First-principles data

At the DFT-HSE06 level, an oxygen vacancy close to the interface between amorphous SiO2 and (-201) β-Ga2O3 (β-Ga2O3 side of interface 1, 3.7 Å deep, site bound to 3 Ga atoms) (remark: one site in one model) shows a total spin magnetisation in charge state +1 of 1 Bohr magnetons, a closest Ga–Ga distance across the vacancy at charge +1 of 2.91 angstrom and a largest atomic Hirshfeld spin population, on Ga, charge state +1 of 0.31 Bohr magnetons.
According to PW6B95-D3(BJ)//ωB97X-D3(BJ), the gas-phase ligand exchange GaF3 + Ga(CH3)3 → Ga(CH3)F2 + Ga(CH3)2F (remark: not checked against measurements) has an enthalpy change from reactants to products at 298 K of -76.7 kJ mol⁻¹.
According to DFT-PBEsol, TaN (tantalum mononitride) (P-62m) (ε phase, uniaxial tension along [10-10], other stresses relaxed) (remark: the same calculation in r2SCAN missed its lab check) has a tensile σ_ideal (first true-stress peak) of 47.9 GPa.
At the HSE06 ΔSCF on r2SCAN+rVV10 geometries level, a surface Si atom (bonded to 4 Si, and to O of the adsorbate; level with the adsorbate-free surface's top heavy atom) beside intact adsorbed MeOH on bare Si(111), with adatoms and rest atoms (2×2) (at a coverage of 0.65/nm²) (remark: the real surface's full reconstruction is left out) shows a Si 2p3/2 core-level binding energy (CLBE, from the surface's pre-adsorption vacuum level, aligned to one measured peak) of 105.33 eV and a Si 2p3/2 core-level shift with respect to the substrate line of 1.22 eV.
At the HSE06 on r2SCAN+rVV10 geometries level, a bilayer of GaSe-type GaInS2 (S-Ga-In-S from the bottom) on ZrS2 in AbC BccB stacking (stacking listed bottom to top, anions in uppercase, layers strained to a common in-plane lattice constant) (remark: not checked against measurements) shows an energy of the top of the valence band measured from the vacuum level on the upper side, at 0.21 of the distance from Γ to K of -7.093 eV, a fraction of the VBM probability density in layer 1 from the bottom of 11 %, a fraction of the VBM probability density in layer 2 from the bottom of 89 %, a CBM energy at the M point referenced to the top-surface vacuum level of -5.514 eV, a layer-projected weight of the conduction band minimum (CBM) on layer 1 from the bottom of 99 % and a layer-projected weight of the conduction band minimum (CBM) on layer 2 from the bottom of 1 %.
According to r2SCAN+rVV10, the initially bare amorphous Al2O3 surface after substitution of 2 Br for each of 5.4 O atoms per nm² (simulation cell with a 1.11 nm² cross-section parallel to the surface) (remark: a rebuilt layer, which a real surface needn't reach; one patch of a glass that a learned potential made; the slab may be too thin) has a mean Bader charge before modification of surface Al bonded to 1 Br of the added atoms of 2.58 e, an average Bader charge on surface Al atoms with 1 added Br, after surface modification of 2.56 e, an initial mean bond distance to back-bonded O neighbors, intact bonds, for surface Al that takes up 1 added Br of 1.822 angstrom and a mean interatomic distance along intact Al–O back bonds in the modified surface, for surface Al binding 1 added Br of 1.895 angstrom.
According to LAK on r2SCAN geometries, an O atom (bonded to 2 Ga; 3.29 Å from the defect) at an O vacancy holding two H (charge 0; as two H on metals; the missing O was bonded to 2 In and 1 Ga; nearest metals Ga at 1.9 Å, Ga at 2.7 Å, In at 2.9 Å, Ga at 3.2 Å and In at 3.3 Å) in amorphous In-Ga oxide (In:Ga = 1:2) (remark: such values missed their lab check; a learned potential made the glass; the sign means little, as η is near 1) has a C_Q(¹⁷O) of 4.90 MHz.
According to DFT-r2SCAN, a pair made of Ca on the Al site and Zr on the Al site (CaAl–ZrAl) in AlN (aluminum nitride) (charge 0, atom: Ca with 4 N at 2.19 to 2.23 Å, part of the defect) has a ground-state Bader charge of Ca of 1.39 e.
According to LAK on r2SCAN geometries, a Ga atom (bonded to 4 O and 1 H; to 4 O without the defect; 1.73 Å from the defect) at interstitial H (charge -1; as H on metal; nearest metals Zn at 1.7 Å, Ga at 1.7 Å, Ga at 2.6 Å, Ga at 2.6 Å and Ga at 3.3 Å) in amorphous Ga-Zn oxide (Ga:Zn = 5:1) (remark: such values missed their lab check; a learned potential made the glass; usually not the lowest form at this charge) has a ⁷¹Ga quadrupole coupling C_Q (eQV_zz/h) of 22.3 MHz.
According to B3LYP-D4/C-PCM with no outer waters, Mn(C4H5O6)(H2O)4⁺ (aq) (octahedral, sextet, ligand bound by 1 alcohol OH and 1 carboxyl O, protonated at alcohol O, carboxyl O and coordinated alcohol O; ligand, in any protonation state: L-tartrate) has an O–H bond length for the most positively charged H of 0.971 angstrom, a zero-point energy of 524.5 kJ mol⁻¹ and a number of atoms directly bonded to the manganese atom of 6.
According to ωB97M-V/SMD//B3LYP-D4 with no outer waters, aqueous [Cu(C6H5O)(H2O)] (linear, singlet, ligand bound by 1 phenolic O; ligand, in any protonation state: phenolate) has a Wiberg bond index between Cu and the ligand's phenolic O of 0.28 and a Wiberg bond order between Cu and coordinated water of 0.19.
At the PBEsol ΔSCF on r2SCAN+rVV10 geometries level, a Cl atom (bonded to Ge of the surface; one of 2 alike) of the adsorbed product of the step MoO2Cl* → MoO2* + Cl* (earlier: MoO2Cl2 dissociates at its bond to Cl) on p(2×2) asymmetric-dimer reconstruction of clean Ge(100) (at a coverage of 0.78/nm²) (remark: its lab check passed, but had no case like this; the product may have lower forms) shows a Cl 2p3/2 core-level binding energy (CLBE, from the surface's pre-adsorption vacuum level, aligned to one measured peak) of 203.05 eV.
At the HSE06//r2SCAN+rVV10 level, the removal of one surface atom as InBr3(g) on initially bare InP(110), after adsorbing 16.3 Br per nm² (1.47 nm² cell) (remark: not checked against measurements; a lower structure may exist; a rebuilt layer, which a real surface needn't reach; an upper bound) shows an energy required for removal at the least strongly held site found, any ligands being taken from the surface of -0.14 eV.
At the rev-vdW-DF2 level, an ordered monolayer of the phosphonic acid C18H39O3P (R-PO(OH)2 → RPO3* + H2, R = octadecyl) on bare Ni(111) (3.85 molecules per nm², 1 per cell) (remark: this kind of calculation missed its lab check; such changes were mostly too negative) shows an overlayer-induced change in work function ΔW of -0.72 eV.
According to ωB97M-V//r2SCAN+rVV10, iPrOH adsorbed on fluorinated anatase TiO2(101), with 5.2 terminal F and 5.2 bridging F per nm² (adsorbed without dissociation, 0.86/nm²) (remark: not checked against measurements) has an E_slab+ads − E_slab − E_ads,free of -0.67 eV.
At the PW6B95-D3(BJ)//ωB97X-D3(BJ) level, the reactant complex of the gas-phase abstraction Ru(cymene)(chd) + CH3 → Ru(cyclo[CH2CHCHCHCHCH])(cymene) + CH4 (doublet; chd: 1,3-cyclohexadiene, cymene: p-cymene) (remark: not checked against measurements) shows a H(298 K) − ΣH(free reactants, 298 K) of -5.4 kJ mol⁻¹.
According to ωB97M-V//ωB97X-D3(BJ), the gas-phase reaction SiH2(N(CH3)2)(OCH3) + CH3OH → SiH(N(CH3)2)(OCH3)2 + H2 (remark: this method missed its lab check on activation energies) has a ΔH‡ (298 K, singlet path, vs. separated reactants) of 99.7 kJ mol⁻¹.
According to r2SCAN+rVV10 on rescaled rev-vdW-DF2 geometries, the H adatom on the stepped Rh(211) surface (H at 1.4 at./nm², strongest binding site) (remark: the same calculation in rev-vdW-DF2 missed its lab check on pure metals; the slab may have a lower magnetic state) has a ΔE_ads for ½ H2(g) + * → H* (negative if exothermic) of -0.70 eV.
At the ωB97M-V//r2SCAN+rVV10 level, the reaction Sn* + 4 F* + 4 H2(g) → Sn vacancy + SnH4(g) + 4 HF(g) at a top Sn atom (originally bonded to 5 O and 1 F) on fluorinated (110)-oriented rutile SnO2 with a surface fluorine concentration of 9.3 atoms nm⁻² (simulation cell with a 1.29 nm² cross-section parallel to the surface) (remark: r2SCAN+rVV10 missed its lab check on which materials etch; sensitive to the slab's thickness; the last uptake includes an O atom's return to its site) shows a total reaction energy per atom removed of 7.08 eV.
According to DFT-r2SCAN, substitutional Bi in Al (Fm-3m) has an atomic magnetic moment of bismuth of 0 Bohr magnetons, a trace of the relaxation volume tensor of 19.5 Å^3 and a d_min(Bi-Al) of 2.96 angstrom.
At the r2SCAN-D4/SMD//B3LYP-D4 level, the aqueous cleavage of the Ga-O bond of Ga(OH)2(H2O)-OZn(OH)(H2O)2 (a cluster model of an oxide of In, Ga, Zn or Sn, such as IGZO or ITO) by oxalic acid (+3 explicit H₂O, c(etchant) = 1 mol/L, metal first coordinates the entering group, alternative to the most favorable path found) (remark: this method missed its lab check; rough, as a constrained structure stands in for a saddle; the metal has fewer neighbors than in many solids, so may react far more easily than its film; the metal may hold too few waters; ωB97M-V's barriers on metals are below measured ones; forms with a further bridge, which can be much lower, were left out) shows a ΔG‡ at 25 °C (maximum rise in G from the reactants or any prior minimum) of 62.0 kJ mol⁻¹.
At the DFT-HSE06 level, a Co interstitial defect (Co_i) in B-tantala (C2/c) (remark: a lower state may be missing; less sure for a partly filled d or f shell; a charge may not be stable; an unsure finite-size correction; the carriers may be the host's own; the host's gap is unsure; this method missed its lab check) shows a (5+/4+) transition level above the valence band of 0.06 eV and a (5+/4+) transition level below the conduction band of 4.69 eV.
At the r2SCAN + one-dimensional multiphonon theory with HSE06 coupling level, Pb on Zn's site in wurtzite ZnO (P63mc) (net spin 0 μB at charge +2 and 1 μB at charge +1) (remark: other routes probably dominate; such values missed their lab check badly, and real capture can be far faster) shows a hole trapping cross-section at 300 K, direct multiphonon mechanism, trap charge +1 before capture of 2.9e-22 cm².
At the r2SCAN ΔSCF on r2SCAN+rVV10 geometries level, a surface Mo atom (bonded to 10 Mo, and to Cl of the adsorbate; level with the adsorbate-free surface's top heavy atom; one of 6 alike) beside reacted SiMeCl3 (split into CH3Si (on Mo) and 3 × Cl (on Mo)) on bare Mo(110) surface (at a coverage of 0.89/nm²) (remark: its lab check passed, but had no case like this; other products may be lower) shows a Mo 3d5/2 core-level binding energy (CLBE, Fermi-level reference, aligned to one measured peak) of 227.72 eV, a Mo 3d5/2 core-level shift with respect to the substrate line of -0.17 eV, a Mo 3d5/2 core-level shift excluding final-state screening, relative to the same line of the substrate of -0.02 eV and a final-state contribution to the Mo 3d5/2 core-level shift relative to the substrate peak of -0.15 eV.
According to r2SCAN+rVV10//rev-vdW-DF2, SiH2I2 on Si-terminated NbSi2(10-12) with a preadsorbed CH3 density of 7.8 × 10¹⁴ cm⁻² (1.53 nm² of surface per periodic cell) (remark: the same calculation in rev-vdW-DF2 missed its lab check on clean surfaces; the surface itself rearranges; an adsorbed state may be short-lived; it may split as it lands; an adsorbate has partly split; may include a further rebuilding of the surface; it binds differently on the clean surface) has a change in E_ads with respect to the pristine surface (positive = less strongly bound) of 1.22 eV.
According to DFT-r2SCAN, a Zn atom (bonded to 4 O; 3.36 Å from the defect) at an O vacancy holding two H (charge +2; as one H on metal and a hydroxyl; the missing O was bonded to 3 In; nearest metals In at 1.9 Å, In at 2.3 Å, In at 2.7 Å, Zn at 3.3 Å and Zn at 3.4 Å) in amorphous InZnO_x (In/Zn = 1/1) (remark: not checked against measurements; a learned potential made the glass; includes a lasting rearrangement of the glass; without the cell's charged background, about 0.2 eV higher per unit of positive charge; with the core hole its sign may differ) has a Zn 1s BE shift (initial state only) vs. mean Zn BE of the defect-free film of 0.17 eV and an initial-state ΔBE(Zn 1s) vs. the same atom without the defect of 0.07 eV.
At the transition-state theory on ωB97M-V//r2SCAN+rVV10 with a CCSD(T) cluster correction level, the reaction O-Sb(NMe2)2* + H2O + H2O → O-Sb(NMe2)(OH)* + HNMe2 + H2O (co-reactant's ligand exchange; following O-H* + Sb(NMe2)3 → O-Sb(NMe2)2* + HNMe2; the grafted Sb is bonded to one O of the surface) on α-cristobalite SiO2(101) with 4.9 single silanols per nm² (1.63 nm² cell) (remark: r2SCAN+rVV10 missed its lab check on barriers; the products lie above the transition state) shows a log10 of the surface reaction rate constant in s⁻¹, starting from the adsorbed state, at 100 °C of 5.0, a log10 of the surface reaction rate constant in s⁻¹, starting from the adsorbed state, at 200 °C of 6.3, a log10 of the surface reaction rate constant in s⁻¹, starting from the adsorbed state, at 300 °C of 7.2 and a log10 of the surface reaction rate constant in s⁻¹, starting from the adsorbed state, at 400 °C of 7.9.
According to PBEsol ΔSCF on r2SCAN+rVV10 geometries, a Cl atom (bonded to Hf of the surface; accepting an H bond from O) of reacted SiMe2Cl2 (split into C2H6ClSi (on Hf and O) and Cl (on Hf)) on hydroxylated m-HfO2(-111) slab with 2.3 singly coordinated and 2.3 bridge-bonded OH groups per nm² of surface (at a coverage of 0.76/nm²) (remark: its lab check passed, but had no case like this; other products may be lower) has a Cl 2p3/2 core-level binding energy (CLBE, from the surface's pre-adsorption vacuum level, aligned to one measured peak) of 202.98 eV.
According to rev-vdW-DF2 on r2SCAN+rVV10 geometries, the reaction Si-Si + CH3OH → Si-OCH3 + H-Si of one molecule with one Si-Si bond in hydrogenated a-SiC containing 42 atom % H (Si40C44H60 supercell) (at a 2.38 Å bond chosen as representative, where the Si under attack is bound to 3 C and 1 Si and the departing Si to 3 C and 1 Si, the latter's back bonds at 97°, 109° and 115° to the bond) (remark: not checked against measurements; the glass is a bond-switching model) has an insertion energy of the intact molecule from the gas phase to a site beside the bond in the empty glass of -0.65 eV.
According to RPBE, Sb on the Si site at the coincidence interface between tetragonal MoSi2(110) and Ta-terminated TaN(0001) in the WC structure (one impurity atom per 0.71 nm², near-coincidence match of 4:9 surface cells, in-plane rotation 0.1°, misfit accommodated by straining TaN 2.8% and 2.5%) (remark: not checked against measurements; an idealized interface, with no sites tried inside the TaN) has a segregation energy at the most stable site, relative to a substitutional site in bulk MoSi2 (negative = favorable segregation) of -0.25 eV.
At the rev-vdW-DF2//r2SCAN+rVV10 level, Ru(EtCp)2 adsorbed on GaN(0001), with OH on three in four of the top Ga atoms and H2O on the rest (adsorbed without dissociation, 0.95/nm²) (remark: not checked against measurements; the slab has an unscreened polarization field; the surface is metastable, as it has a lower form) shows an E_slab+ads − E_slab − E_ads,free of -0.70 eV.
At the DFT-r2SCAN level, an O atom (bonded to 1 In and 3 Zn; 2.48 Å from the defect) at an O vacancy (charge 0; the missing O was bonded to 1 In and 3 Zn; nearest metals Zn at 1.6 Å, In at 1.6 Å, Zn at 2.2 Å, Zn at 2.8 Å and In at 3.3 Å) in amorphous InZnO_x (In/Zn = 1/2) (remark: such values missed their lab check; a learned potential made the glass; it may ionize in a larger cell) shows a C_Q(¹⁷O) of 2.70 MHz and an EFG tensor asymmetry of 0.16.